First-principles data

PBEsol gives a neutral Se-on-Ag antisite (site 1 of 2) in Ag2CuAlSe4 (space group I-4) (32-atom cell) a density of states within about 0.4 eV of the Fermi level of 0.533 states/eV per atom.
LDA predicts that a neutral vacancy on the Ga sublattice (V_Ga) (site 1 of 3) in ordered BaMg0.5Zn1.5Ga2 (space group P-4m2, #115) (30-atom supercell) has a density of states within about 0.4 eV of the Fermi level of 0.513 states/eV per atom.
r2SCAN+SOC gives Si substituting for Ge in SrPt4Ge12 (space group Im-3) (1 in 24) a density of states within about 0.4 eV of the Fermi level of 0.465 states/eV per atom.
EV93 gives Ta2RuCN2 (space group Pm, #6) a density of states within about 0.4 eV of the Fermi level of 0.496 states/eV per atom.
SG4 gives a neutral vacancy on the Rh sublattice (V_Rh) (site 1 of 4) in Y3Rh8Ga (space group Cm, #8) (36-atom supercell) a density of states within about 0.4 eV of the Fermi level of 0.889 states/eV per atom.
PBEsol predicts that Pt2Si3 (space group P63/mmc) has a density of states within about 0.4 eV of the Fermi level of 0.294 states/eV per atom.
PBEsol gives Mg substituting for Li in LiWF6 (space group Fm-3m) (1 in 4) (remark: doubtful: the average over energy may be far from the value at the Fermi level itself, and can even change the other way) a density of states within about 0.4 eV of the Fermi level of 0.969 states/eV per atom.
r2SCAN gives Pt incorporated on the Rh sublattice (Pt_Rh) in La5Rh2In (space group Fmmm, #69) (1-in-8 replacement) a density of states within about 0.4 eV of the Fermi level of 0.995 states/eV per atom.
rev-vdW-DF2 gives a neutral Pd-on-Ag antisite in ScPd2AgGa2 (space group P-3m1) (36-atom cell) a density of states within about 0.4 eV of the Fermi level of 0.457 states/eV per atom.
PBEsol gives the neutral Hf self-interstitial (Hf_i) in Mg3Hf3Zr (space group P6_3/m, #176) (28-atom supercell) a density of states within about 0.4 eV of the Fermi level of 0.784 states/eV per atom.
vdW-DF-cx gives F incorporated on the O sublattice (F_O) (next to 1 Fe and 1 Mn) in Sr3MnFeO7 (space group I4mm, #107) (1-in-28 replacement) a density of states within about 0.4 eV of the Fermi level of 0.241 states/eV per atom and a largest spin moment on one atom of 3.127 μB.
HSE12s predicts that vanadium incorporated on the Zr sublattice in ZrTiZnGa (space group I-4m2, #119) (1-in-8 replacement) has a density of states within about 0.4 eV of the Fermi level of 0.569 states/eV per atom.
r2SCAN+rVV10 predicts that Ga substituting for Sn in Ca3Au4Sn (space group R-3m) (1 in 4) has a density of states within about 0.4 eV of the Fermi level of 0.371 states/eV per atom.
r2SCAN predicts that a neutral vacancy on the Fe sublattice (V_Fe) in FeBiO4 (space group Cmmm, #65) (24-atom supercell) has a density of states within about 0.4 eV of the Fermi level of 0.133 states/eV per atom, a spin polarisation near the Fermi level of 23.41 %, a net spin moment of the cell of 11.51 μB and a largest spin moment on one atom of 3.994 μB.
HSE06 gives Nb6Si5 (space group C2/c, #15) a density of states within about 0.4 eV of the Fermi level of 0.405 states/eV per atom.
r2SCAN gives the neutral Pd self-interstitial (Pd_i) in BaPdSbO6 (space group P312, #149) (27-atom supercell) a density of states within about 0.4 eV of the Fermi level of 0.102 states/eV per atom.
r2SCAN predicts that Nb5B2P (space group Fmmm) has a density of states within about 0.4 eV of the Fermi level of 0.264 states/eV per atom.
PBEsol predicts that a neutral In vacancy (site 1 of 2) in Y12In3Al (space group P4/mmm) (32-atom cell) has a density of states within about 0.4 eV of the Fermi level of 1.319 states/eV per atom.
LDA gives a neutral interstitial C atom (C_i) in nickel digermanide (space group Fm-3m, #225) (24-atom supercell) a density of states within about 0.4 eV of the Fermi level of 0.410 states/eV per atom.
PBEsol predicts that a 2D form of InSb2Se has a density of states within about 0.4 eV of the Fermi level of 0.427 states/eV per atom.
r2SCAN gives CoNiPtSi3 (space group Pm, #6) a density of states within about 0.4 eV of the Fermi level of 0.244 states/eV per atom and an energy of mixing from CoNi2Si3 and CoPt2Si3 in the P21/m structure of 11.25 meV/atom.
r2SCAN gives Hf incorporated on the Pd sublattice (Hf_Pd) (site 1 of 2) in D022 NbPd3 (space group I4/mmm, #139) (1-in-27 replacement) a density of states within about 0.4 eV of the Fermi level of 0.522 states/eV per atom.
PBEsol gives a neutral Sn vacancy in Ag2SnSiTe4 (space group Fmm2) (32-atom cell) a density of states within about 0.4 eV of the Fermi level of 0.386 states/eV per atom.
rev-vdW-DF2 predicts that A15 niobium-tin has a density of states within about 0.4 eV of the Fermi level of 1.186 states/eV per atom.